First-principles data

| Compound | Functional | Remark | Work function of the parted electrode [eV] | Unrelaxed work of separation [J/m²] |
|---|---|---|---|---|
| crystalline Ir3Zr/amorphous ZrO2, interfacial oxygen 4.5 nm⁻² | r²SCAN | a learned potential made the glass | 4.774 | 4.655 |